Computed values

Tc3W (10-10) surface in P6_3/mmc, hexagonal; DFT-r2SCAN; work function 4.52 eV
CuAgO2 in I4_1/a, tetragonal, temperature: 600, bands: hse06, carriers: holes, doping: 19; r2SCAN's bands fitted to HSE06's (with spin-orbit coupling); band gap of the bands used, in HSE06 with spin-orbit coupling 1.04 eV
PtSiS in P2_13, cubic, temperature: 300, mass of: Pt, mass: 58.7; Boltzmann equation in r2SCAN+rVV10, with Pt's mass set to 58.7; share of the lattice thermal conductivity that is tunnelling between modes at 300 K by the Boltzmann equation in r2SCAN, with one element's mass changed 0.00 %; share of the heat-carrying phonons' scattering that is by four-phonon collisions at 300 K by the Boltzmann equation in r2SCAN, with one element's mass changed 3.0 %; free path beyond which half of the heat is carried at 300 K by the Boltzmann equation in r2SCAN, with one element's mass changed 112.8 nm; lattice thermal conductivity along a at 300 K by the Boltzmann equation in r2SCAN, with one element's mass changed 42.18 W/(m K); lattice thermal conductivity along b at 300 K by the Boltzmann equation in r2SCAN, with one element's mass changed 42.18 W/(m K); lattice thermal conductivity along c at 300 K by the Boltzmann equation in r2SCAN, with one element's mass changed 42.18 W/(m K)
ZnAu4Pt2 in I4/mmm, tetragonal; DFT-r2SCAN; magnetic moment 0.00 μB per atom
GaFeBi2O6 in Pc, monoclinic; r2SCAN+U; bulk modulus 109 GPa
CuMoO2 in R-3m, temperature: 300; Boltzmann equation in r2SCAN+U (remark: without scattering by spins); mean lattice thermal conductivity at 300 K by the Boltzmann equation in r2SCAN+U 24.44 W/(m K); lattice thermal conductivity in r2SCAN+U at 300 K in the worst direction 20 W/(m K); ratio of the lattice thermal conductivity in r2SCAN+U at 300 K in the best direction to that in the worst 1.7
V2IrC in R-3m; DFT-r2SCAN; bulk modulus 291 GPa
BeNi2ZrBC in I4mm, tetragonal; DFT-r2SCAN; magnetic moment 0.00 μB per atom
SiOS in I4_1/a, tetragonal; r2SCAN, quasi-harmonic to first order; mean linear thermal expansion at 300 K by r2SCAN 9.5 10⁻⁶/K; mean linear thermal expansion from 300 to 1000 K by r2SCAN 10.6 10⁻⁶/K; mean Grüneisen parameter at 300 K by r2SCAN 0.30; thermal pressure coefficient at 300 K by r2SCAN 0.47 MPa/K
Ca4FeO5 in C2/m; r2SCAN+U; largest atomic moment 3.48 μB; magnetisation 0.00 T; lead of parallel spins over the best other order -15 meV per magnetic atom
NbZn2 in P63/mmc, (0001) surface; DFT-r2SCAN; surface energy 2.13 J/m²
Pd2AgHg in P4/mmm, (101) surface; DFT-r2SCAN; work function 4.44 eV
Be4ZnTe5 in I-4m2, tetragonal; DFT-r2SCAN; density 5.16 g/cm³; energy above competing phases 13 meV/atom; cohesive energy 3.27 eV/atom
Nb15Si4N21 in P-6m2, hexagonal; DFT-r2SCAN (remark: the magnetic order is undecided); largest atomic moment 0.12 μB; magnetisation 0.04 T; size of the spin polarisation at Fermi level 19 %
TaTiLuO6 in P2_1/c, monoclinic; DFT-HSE06; formation energy -3.30 eV per atom
ZnBi3Ge3As5O24 in P3, trigonal, temperature: 300; DFT-HSE06; lattice thermal conductivity along c at 300 K by the Boltzmann equation in HSE06 2.18 W/(m K)
strontium metaborate in Pbca, orthorhombic; DFT-r2SCAN; static dielectric constant 6.4
CsGe8H in P2/m, monoclinic; DFT-r2SCAN; density 4.98 g/cm³; energy above competing phases 13 meV/atom; cohesive energy 3.47 eV/atom
Zr3GeO8 in I-42m, tetragonal; DFT-r2SCAN; bulk modulus 218 GPa
L12 La3In in Pm-3m; r2SCAN+rVV10; density 6.90 g/cm³; energy above competing phases 5 meV/atom; cohesive energy 4.23 eV/atom; states at Fermi level 1.31 per eV per atom
UBiBaKO7 in Ama2, orthorhombic; derived from AMSET without the carriers' screening of phonons (r2SCAN's bands fitted to HSE06's, with spin-orbit coupling), and from the phonons' Boltzmann equation (r2SCAN); peak figure of merit with electrons at 900 K for the lattice scaled from 300 K 0.1
CaMnO3 in Pnma, (010) surface; DFT-r2SCAN (remark: may be polar); surface energy 1.43 J/m²
Ag3Li4Se (021) surface in Cmcm, orthorhombic; DFT-r2SCAN; work function 3.05 eV
ZnCaO2 in Pnma, orthorhombic; DFT-r2SCAN; density 4.80 g/cm³; cohesive energy 4.70 eV/atom